Calculated properties

Within harmonic transition-state theory on optB88-vdW//rev-vdW-DF2, the reaction Mo(N(CH3)2)4* → Mo(N(CH3)2)3* + N(CH3)2* on Mo(321) precovered with 3.0 N(CH3)2 per nm² (1.67 nm² cell) (remark: the same calculation in rev-vdW-DF2 missed its lab check on clean surfaces' barriers; may be too fast, as any rise to the separated fragments isn't counted) is found to have a log10(kf/s⁻¹) at 200 °C of 9.9, a log10(kf/s⁻¹) at 300 °C of 10.5, a log10(kf/s⁻¹) at 400 °C of 10.9 and a log10 of the probability of reaction per impinging gas molecule at 300 °C, provided the layer does not block it of 0.0.
The ligand transfer F* + BBr3 → Br* + BFBr2, which hands Br to a top Al atom (originally bonded to 5 F) on α-AlF3(01-12), five-coordinated site (1.92 nm² surface cell) was studied in RPBE//r2SCAN+rVV10 (remark: not checked against measurements), where its energy of the most stable bound state found, relative to the separated reactants equals -0.01 eV.
A neutral Si atom on As's site in adsorbate-free InAs(110) (1.57 nm² surface cell) was studied in r2SCAN+rVV10, where its Bader atomic charge of Si in layer 1 equals -0.36 e, its net Bader charge on the Si atom in the second atomic layer equals -0.41 e, its Si Bader charge, third atomic layer equals -0.43 e, its atoms-in-molecules charge of Si, fourth atomic layer equals -0.41 e and its Bader charge of the Si atom in the sixth atomic layer equals -0.41 e.
Within DD-PBE0 on HSE06 geometries, N replacing O paired with C replacing O in monoclinic ZrO2 (charge 0, spin 1/2, on the O site with 4 Zr at a mean 2.21 Å and the O site with 3 Zr at a mean 2.09 Å, about C1 symmetry, nucleus: Zr with 5 O at 2.03 to 2.46 Å, 1 C at 2.13 Å and 1 N at 2.15 Å, 2.15 Å from the atom with the most spin) (remark: this charge is never the stable one; the isotropic part is numerically unsure by about 3 MHz; the isotropic part lacks core polarization) is found to have a ⁹¹Zr isotropic hyperfine coupling constant of 10.2 MHz.
Cd migration by the vacancy mechanism in Nb4N3 in I4/mmm (on Nb's site, paired with a vacancy of Nb, rich limits set by the pure elements or spontaneous vacancies, ignoring other compounds) was studied in PBEsol on r2SCAN geometries (remark: the same calculation in r2SCAN missed its lab check; diffusion in real samples may be far faster), where its diffusion activation energy at the equilibrium vacancy concentration under Nb-rich conditions equals 5.46 eV and its diffusion activation energy at the equilibrium vacancy concentration under N-rich conditions equals 3.42 eV.
Ni replacing Sn in tetragonal rutile SnO2 (charge -1, spin 3/2, about D2h symmetry, nucleus: Sn with 6 O at 2.04 to 2.09 Å, 3.15 Å from the atom with the most spin, mean of 2 alike) was studied in DD-PBE0 on HSE06 geometries (remark: the ground state is unsure; the isotropic part lacks core polarization), where its a_iso(¹¹⁹Sn) equals 54.4 MHz and its ¹¹⁹Sn dipolar hyperfine coupling T (A∥ = a_iso + 2T) equals -0.90 MHz.
Within ωB97M-V//ωB97X-D3(BJ), the reactant adduct in the vapor-phase protolysis step Sn(CH3)2F2 + HF → Sn(CH3)F3 + CH4 (singlet spin state) (remark: not checked against measurements) is found to have an enthalpy relative to the separated reactants at 298 K of -38.8 kJ/mol.
SiH3CH3* splitting into CH3* and SiH3* on the (111) facet of C54-TiSi2, Si-terminated, with 8.8 Si per nm² preadsorbed (surface cell area 1.36 nm²) was studied in RPBE//rev-vdW-DF2, where its reverse Ea relative to isolated adsorbed products equals 2.37 eV and its TS energy vs. gas-phase reactant equals 2.00 eV.
An In atom (bonded to 5 O; 2.72 Å from the defect) at an O vacancy holding two H (charge +2; as one H on metal and a hydroxyl; the missing O was bonded to 1 Ga and 3 Zn; nearest metals Zn at 1.9 Å, Zn at 2.0 Å, Zn at 2.3 Å, Ga at 3.1 Å and Zn at 3.4 Å) in amorphous In-Ga-Zn oxide (In:Ga:Zn = 2:1:3) was studied in LAK on r2SCAN geometries (remark: such values missed their lab check, which had only other elements; a learned potential made the glass), where its ¹¹⁵In NQCC (C_Q) equals 233 MHz.
Within PBE0-D3(BJ) on r2SCAN+rVV10 geometries, the reaction Ga-O + NH3 → Ga-NH2 + H-O of one molecule with one Ga-O bond in amorphous InGaZnO4 (at one 1.84 Å bond picked as typical, with the attacked Ga bonded to 4 O, and the leaving O to 2 Ga and 1 Zn at angles of 115° and 122° to the bond) (remark: a learned potential made the glass; the attacked bond doesn't fully break) is found to have a calculated Eg(Γ) at the transition state of 3.37 eV and a calculated Γ-point electronic gap of the cell in the reaction's final state of 3.43 eV.
a free-standing (101) slab of polar orthorhombic (Pca21) HfO2 with 8 cation layers (polar axis along c, 3 HCl adsorbed on each surface per 36 Å² cell) was studied in r2SCAN+rVV10 (remark: not checked against measurements), where its E_rel of the parent crystal (reference: bulk monoclinic P21/c) equals 44.8 meV per cation.
the NH2/Rh(100) adsorption system was studied in rev-vdW-DF2 (remark: this method missed its lab check), where its E_form using NH3 gas and H2 gas as references equals -0.82 eV.
A surface Zn atom (bonded to 3 O, and to F of the adsorbate; level with the adsorbate-free surface's top heavy atom; Zn-O 1.93 to 2.08 Å, Zn-adsorbate F 1.94 Å) beside reacted HF (split into F (on Zn) and H (on O)) on bare wurtzite ZnO(10-10) (coverage 0.75 per nm²) was studied in r2SCAN on r2SCAN+rVV10 geometries (remark: other products may be lower), where its Bader atomic charge q(Zn) in the electronic ground state equals 1.33 e and its Bader charge on Zn in the core-hole state, including the charge of the hole equals 1.92 e.
Tc replacing In in zinc-blende InP (spin magnetic moments of 1 and 0 μB in charge states +1 and 0, respectively) was studied in HSE06 hybrid DFT (remark: such values missed their lab check), where its reorganization energy in charge state +1, from the optimized geometry of charge state 0 equals 0.10 eV, its S (q = +1, from the q = 0 geometry) equals 4.7, its effective phonon energy at charge +1, +1/0 configuration coordinate equals 18 meV, its reorganization energy in charge state 0, from the optimized geometry of charge state +1 equals 0.10 eV, its S (q = 0, from the q = +1 geometry) equals 4.6 and its effective phonon energy at charge 0, +1/0 configuration coordinate equals 19 meV.
An In atom (with a share of the trapped electrons; neighbours O at 2.19, 2.25, 2.27 and 2.27 Å; nearest metal In at 2.98 Å; 2.76 Å from the defect) at interstitial H (charge -1; as a hydroxyl; nearest metals Ga at 2.5 Å, Ga at 2.6 Å, Ga at 2.6 Å, In at 2.8 Å and In at 2.8 Å) in amorphous oxide with a metal composition of In:Ga:Zn = 3:2:1 was studied in r2SCAN meta-GGA (remark: not checked against measurements; a learned potential made the glass; it may ionize in a larger cell; metals trap two of the electrons, and in HSE06 such forms are almost never as stable as charge +1; includes a lasting rearrangement of the glass; without the cell's charged background, about 0.2 eV higher per unit of positive charge; with the core hole its sign may differ), where its In 1s binding energy shift in the initial-state approximation, relative to the In mean in the pristine film equals 0.57 eV and its In 1s binding energy shift without final-state effects, relative to the same atom in the absence of the defect equals 0.25 eV.
Within r2SCAN-D4//ωB97X-D3(BJ), the oxidative addition of HI to Ir(hfac)(CO)2 in the gas phase, giving IrH(hfac)I(CO)2 (hfac: hexafluoroacetylacetonate) (remark: the same calculation in ωB97M-V missed its lab check on activation energies) is found to have an enthalpic barrier at 298 K from infinitely separated reactants along the singlet reaction path of 9.3 kJ/mol.
Ti replacing In in wurtzite InN (defects of charge +1 at 1 × 10²⁰ cm⁻³, no scattering by free electrons or holes) was studied in r2SCAN + T-matrix and Boltzmann transport (remark: this method missed its lab check on dopants that give free carriers; the defect's scattering is probably a little low), where its ⟨τph-def⁻¹⟩ at 0.5 THz equals 0.0098 ns⁻¹, its ⟨τph-def⁻¹⟩ at 1 THz equals 0.17 ns⁻¹, its ⟨τph-def⁻¹⟩ at 1.5 THz equals 0.98 ns⁻¹, its ⟨τph-def⁻¹⟩ at 2 THz equals 3.6 ns⁻¹, its ⟨τph-def⁻¹⟩ at 3 THz equals 30 ns⁻¹ and its ⟨τph-def⁻¹⟩ at 4 THz equals 57 ns⁻¹.
An O atom (bonded to 1 In and 2 Ga; 2.74 Å from the defect) at interstitial H (charge -1; as H on metal; nearest metals Ga at 1.8 Å, In at 1.9 Å, Ga at 2.5 Å, Ga at 2.9 Å and Ga at 3.1 Å) in amorphous InGaO_x (In/Ga = 2/1) was studied in r2SCAN meta-GGA (remark: not checked against measurements; a learned potential made the glass; usually not the lowest form at this charge; without the cell's charged background, about 0.2 eV higher per unit of positive charge; with the core hole its sign may differ), where its O 1s binding energy shift in the initial-state approximation, relative to the O mean in the pristine film equals -0.01 eV and its O 1s binding energy shift without final-state effects, relative to the same atom in the absence of the defect equals -0.08 eV.
Within DFT-LDA, a coherent, periodic (110) multilayer of perovskite-phase BaTiO3 and CaTiO3 (repeating sequence of 1 then 1 cation planes, unstressed cell) (remark: not checked against measurements; functionals give different forms of the perovskite cell) is found to have an energy with respect to 0.5 BaTiO3 + 0.5 CaTiO3 in their perovskite phases of 203.9 meV per formula unit.
Within scalar-relativistic CCSD(T), a free pair of neutral lutetium atoms (lowest electronic state found, head-on collision, vs. center-of-mass energy) (remark: not checked against measurements) is found to have a minimum approach distance at an energy of 1 eV of 2.250 Å, a minimum approach distance at an energy of 3 eV of 2.041 Å, a minimum approach distance at an energy of 10 eV of 1.749 Å, a minimum approach distance at an energy of 30 eV of 1.474 Å and a minimum approach distance at an energy of 100 eV of 1.194 Å.
Within harmonic transition-state theory on RPBE//rev-vdW-DF2, loss of the cyclo-CCHCHCHCH ligand from Ru(cyclo-CCHCHCHCH)(CH3)(CO)2* to the Ru(0001) surface, leaving Ru(CH3)(CO)2* (remark: a ligand is bound by another atom than usual; an adsorbate's ring lies on the surface, and has nearly left its metal) is found to have a log10(kf/s⁻¹) at 200 °C of 2.2, a log10(kf/s⁻¹) at 300 °C of 4.0 and a log10(kf/s⁻¹) at 400 °C of 5.4.
Within HSE06 on r2SCAN geometries, interstitial W in amorphous SiO2 (electron chemical potential at midgap) (remark: not checked against measurements; a learned potential made the glass; no lower charge was tried) is found to have an energetically favoured charge state of 1 e.
Within PBEsol on HSE06 geometries, La on Hf's site next to a vacancy of O in HfSiO4 in I41/amd (charge +2, spin 1/2, about C1 symmetry) (remark: the defect's images may have set the spin's place) is found to have a N↑ − N↓ summed over all Hf atoms of -0.01 electrons, a N↑ − N↓ summed over all La atoms of 0.01 electrons, a N↑ − N↓ summed over all O atoms of 1.01 electrons and a N↑ − N↓ summed over all Si atoms of -0.01 electrons.
Within rev-vdW-DF2, SiH3 adsorbed on Si-terminated MnP-type RhSi(011) (axes b < a < c) precovered with 8.8 Cl per nm² (1.58 nm² cell) is found to have a nearest-neighbour Si_ads–Rh_surf distance of 2.37 Å, a nearest-neighbour H_ads–Rh_surf distance of 1.69 Å and a r_max(Si–H), adsorbate-internal bonds of 1.73 Å.
the fifth transition state in the aqueous cleavage of the Si-N bond of SiF3-NHSiH3 (a cluster model of silicon nitride) by F⁻ (6 further explicit waters, etchant at 1 mol/L, associative path; at this point: Si-N breaks) was studied in B3LYP-D4/C-PCM, where its length of the Si–N bond to the leaving group equals 3.210 Å and its imag. freq. (abs. value) equals 54 cm^-1.
Within r2SCAN+rVV10, a C atom (in CH3Al; bonded to 3 H and Al) of reacted AlMe3 (split into CH3Al (on N) and 2 × CH3 (on Si)) on bare (10-10) β-Si3N4 (θ = 0.76 nm⁻²) (remark: other products may be lower) is found to have a C–H bond length of 1.09 Å, a C–Al bond length of 1.93 Å and a height along the surface normal, measured from the adsorbate-free slab's topmost heavy atom of 3.0 Å.
Li hopping between interstitial positions in rhombohedral perovskite LaAlO3 (path: the lowest for long-range travel, charge +1) was studied in DFT (PBEsol) (remark: not checked against measurements), where its migration barrier equals 0.57 eV.
Within r2SCAN+rVV10, an adsorbed Bi monomer on Si(100)-(2×1) with one Cl at each end of every surface dimer (remark: this method missed its lab check on metal adatoms; the adatom is metastable, as it's lower once it enters or rearranges the surface) is found to have an Ead, free-atom reference (negative for exothermic adsorption) of -0.179 eV.
wurtzite GaN with 8.33% Cr on the cation sublattice (stress-free, single Ga44Cr4N48 special quasirandom structure, lowest-barrier path found without constraints for polarization reversal in 48 formula units) was studied in HSE06 on r2SCAN+rVV10 geometries (remark: not checked against measurements), where its barrier height for polarization switching equals 98.1 meV per formula unit.
Within rev-vdW-DF2//r2SCAN+rVV10, the ligand transfer F* + Al(CH3)3 → CH3* + AlF(CH3)2, which hands CH3 to a top In atom (originally bonded to 3 O and 3 F; already with 2 CH3 in place of as many F; already 2.7 Å from its original site) on fluorinated bixbyite In2O3(111), with 3.4 F per nm² (1.78 nm² cell) (remark: r2SCAN+rVV10 missed its lab check on barriers; a higher saddle may lie on the way) is found to have a transition state energy with respect to the separated reactants of -0.91 eV.
polar o-HfO2 co-doped on the cation sublattice with Sr (6.25%) and Ta (12.5%) (σ = 0, Hf26Ta4Sr2O64 SQS (one configuration), monodomain, direction 1 = longest axis, direction 3 = +P defined from the fluorite structure) was studied in DFT (PBEsol) (remark: not checked against measurements), where its elastic stiffness coefficient c44 (Voigt notation) equals 81 GPa, its elastic stiffness coefficient c55 (Voigt notation) equals 76 GPa and its elastic stiffness coefficient c66 (Voigt notation) equals 113 GPa.
Si–O bond cleavage at Si(OH)2-O in the Si(OH)2O(SiH2O) ring (a cluster model of strained SiO2) by H3PO4 in aqueous solution (plus 3 explicit H2O, etchant conc. 1 M, proceeding associatively) was studied in ωB97M-V/C-PCM//B3LYP-D4 (remark: this method missed its lab check; no saddle was found, so a constrained structure stands in for it), where its free energy at 25 °C of the transition state TS2 for Si–O cleavage with 3-fold H transfer relative to the reactants at infinite separation equals 13.6 kJ/mol.